First-principles data

- HfF4(-111), reaction Hf(acac)3* + F* + Sn(acac)2(g) → Hf(acac)4* + SnF(acac)(g) at a top Hf atom (originally bonded to 6 F), 1.78 nm² cell: r²SCAN+rVV10 (remark: not checked against measurements; a state may be metastable; crowded by its periodic images) reaction energy ΔE for taking up the ligand 0.09 eV